Calculated properties

TS of the ligand exchange GeCl3CH3(g) + Al(CH3)3(g) → GeCl2(CH3)2(g) + Al(CH3)2Cl(g), singlet path by ωB97X-D3(BJ) -> Al-Cl distance (forming bond) 2.29 Å, Al-Cl Mayer bond order (forming bond) 0.61